r²SCAN gives a lead substitutional on indium (Pb_In) in CIn2NSc6 (Fm-3m, No. 225) (sublattice concentration 1/8) a density of states within about 0.4 eV of the Fermi level of 0.360 states/eV per atom.

LDA predicts that Pd substituting for Cu in Cu (Fm-3m) (1 in 27) has a density of states within about 0.4 eV of the Fermi level of 0.257 states/eV per atom.